Simulation summary

ScAsO4 (space group P21/c)
functional: HSE06
calculated energy gap: 3.8 eV

magnesium yttrium copper germanide Mg₂YCu₂Ge₂ (space group #166), As(Ge) center, substituted fraction x = 1/14
functional: HSE06
remark: doubtful: it includes the strain energy of another functional's geometry
substitution energy E_sub: -0.1 eV

Fe8Si (space group I4/mmm), (100) surface, 10.9 Å film
functional: PBEsol
remark: doubtful
electronic DOS in a window of about ±0.2 eV centered on the Fermi energy: 1.328 states/eV per atom
spin polarization near EF: -0.96 %
maximum atom-resolved spin moment: 2.684 μB

MgMnRhPt (space group F-43m), (110) surface, 4.3 Å film
functional: r2SCAN
electronic DOS in a window of about ±0.2 eV centered on the Fermi energy: 0.651 states/eV per atom
spin polarization near EF: 40.21 %
maximum atom-resolved spin moment: 3.971 μB

La2PbI2 (space group P-3m1), sheet, 3 layers
functional: optB86b-vdW
IP: 4.4 eV

hafnium titanium nickel silicide HfTi₂Ni₂Si₃ (space group #6), Vac(Ni)⁰ center (3-fold site), 32-atom cell, chemical potentials of the pure elements
functional: PET-OMat-S (machine-learned potential)
defect formation enthalpy ΔHf: 1.2 eV

Ga₄As₂PBi (space group #111)
functional: GFN1-xTB (tight binding)
K0: 51 GPa

calcium fluoride (space group #225), Er(Ca) center, substituted fraction x = 1/8
functional: PBEsol
total magnetic moment per cell: 2.074 μB
maximum atom-resolved spin moment: 2.114 μB

magnesium cadmium telluride MgCd₂Te₃ (space group #9)
functional: r2SCAN
lattice constant a: 7.992 Å
unit cell dimension b: 13.84 Å
unit-cell edge length c: 7.996 Å

intermetallic Ti₄NiZn(110) surface (space group #123), 8.4 Å thick film
functional: PBEsol
electronic DOS in a window of about ±0.2 eV centered on the Fermi energy: 1.075 states/eV per atom
spin polarization near EF: 7.59 %
maximum atom-resolved spin moment: 0.773 μB

InGaNAs (space group Cm)
functional: r2SCAN
electronic DOS in a window of about ±0.2 eV centered on the Fermi energy: 0.105 states/eV per atom

zirconium tungsten molybdenum sulfide ZrWMo₂S₈ (space group #187), Vac(Mo)⁰ center, 36-atom cell, chemical potentials of the pure elements
functional: OFR2
remark: doubtful: it includes the strain energy of another functional's geometry
defect formation enthalpy ΔHf: 5.9 eV

L12 CrNi3 (space group Pm-3m)
functional: r2SCAN
magnetization M: 0.5 μB/atom

Mg₂Hg₂ZnCd₃S₈ (space group #6)
functional: MACE-MPA-0 (machine-learned potential)
volume: 25 Å3/atom

intermetallic Co₄Ag₅Cu₃ (space group #156), Fe(Cu) center (site 3 of 3), 16.7% Fe-doped
functional: r2SCAN
lattice constant a: 2.714 Å
unit-cell edge length c: 26.19 Å
⟨d⟩ from the doped site to its 12 NNs: 2.654 Å
volumetric strain based on volume per atom: 0.306 %

potassium gold copper arsenide K₄AuCuAs₂ (space group #12), Cuᵢ⁰ center, 32-atom cell, chemical potentials of the pure elements
functional: r2SCAN
defect formation enthalpy ΔHf: 2.2 eV

manganese iron germanide Mn₂FeGe₃ (space group #65), Vac(Ge)⁰ center (site 1 of 2), 36-atom supercell
functional: r2SCAN
electronic DOS in a window of about ±0.4 eV centered on the Fermi energy: 0.416 states/eV per atom
spin polarization near EF: -17.42 %
maximum atom-resolved spin moment: 2.803 μB

orthorhombic perovskite NaCoF₃(001) surface, 10.7 Å thick film
functional: HSE06
remark: not the ground state
IP: 6.7 eV

intermetallic PdNiSn(100) surface (space group #11), 7.7 Å thick film
functional: LDA
remark: doubtful: it includes the strain energy of another functional's geometry
E_surf: 1.6 J m⁻²

SnGeSi₁₄C₄ (space group #6)
functional: GFN1-xTB (tight binding)
remark: doubtful: this method may have relaxed the cell to another structure than the given one
electronic DOS in a window of about ±0.4 eV centered on the Fermi energy: 0.160 states/eV per atom
enthalpy of mixing ΔH_mix from the R3m end members GeSi₇C₂ and SnSi₇C₂: -19.69 meV per atom

barium calcium oxide BaCaO₂ (space group #62), (010) facet, 5.5 Å thick film
functional: r2SCAN+rVV10
E_surf: 1.1 J m⁻²

intermetallic Zr₃Ir₂AuAl₃(101̄0) surface (space group #189), 18.9 Å thick film
functional: r2SCAN
E_surf: 2.2 J m⁻²

VSnS₂Se₂ (space group #164), Bi(Sn) center, substituted fraction x = 1/4
functional: mBEEF
electronic DOS in a window of about ±0.4 eV centered on the Fermi energy: 0.386 states/eV per atom
spin polarization near EF: 62.77 %
total magnetic moment per cell: 4.047 μB
maximum atom-resolved spin moment: 1.580 μB

barium calcium iridium nitride BaCaIr₂N₂ (space group #115), Na(Ca) center, substituted fraction x = 1/4
functional: HSE06
remark: doubtful
electronic DOS in a window of about ±0.4 eV centered on the Fermi energy: 0.236 states/eV per atom

rubidium copper manganese telluride RbCuMnTe₂ (space group #22)
functional: HSEsol
magnetization M: 1.0 μB/atom

intermetallic PdW₃₁ (space group #225)
functional: HSE06
electronic DOS in a window of about ±0.4 eV centered on the Fermi energy: 0.363 states/eV per atom

Ge₃Si₃N₈ (space group #143)
functional: MACE-MPA-0 (machine-learned potential)
VRH shear modulus G: 103.2 GPa
VRH Young's modulus: 261.3 GPa
elastic modulus C11: 325.0 GPa
elastic modulus C12: 116.8 GPa
elastic modulus C13: 110.6 GPa
elastic modulus C33: 348.8 GPa

monoclinic lanthanum oxyorthosilicate, substitutional vanadium impurity at the silicon site, substituted fraction x = 1/4
functional: PBEsol
total magnetic moment per cell: 1 μB
maximum atom-resolved spin moment: 0.649 μB

Eu2CoS2Te2O14 (space group P-1)
functional: PBEsol
lattice constant a: 5.327 Å
unit cell dimension b: 7.797 Å
unit-cell edge length c: 8.021 Å

Ge₃Si₄ (space group #166), Geᵢ⁰ center, 42-atom supercell
functional: PBEsol
calculated energy gap between occupied and unoccupied states: 0.028 eV

gold aluminum gallium sulfide Au₂AlGaS₄ (space group #23)
functional: rev-vdW-DF2
K0: 30 GPa

barium copper tin antimonide BaCuSnSb (space group #11), Vac(Ba)⁰ center, 32-atom cell, chemical potentials of the pure elements
functional: PET-OMat-S (machine-learned potential)
defect formation enthalpy ΔHf: 3.0 eV